Simulation summary

Formula; Symmetry; Functional; Slope of Eg versus pressure [meV/GPa]; Calculated band-gap deformation potential dE_g/d ln V [eV]; Calculated volume deformation potential of the minimum direct band gap [eV]; Hydrostatic bulk modulus [GPa]
Y2SnS4; Fd-3m, No. 227; r2SCAN+rVV10; -99.8; 5.85; 4.10; 58.6